Computed values

## MgTiCo₄ in F-43m
r²SCAN results
Fermi-level DOS projected onto Ti 3d orbitals (per eV per Ti atom): 0.89
Fermi-level DOS projected onto Co 3d orbitals (per eV per Co atom): 1.28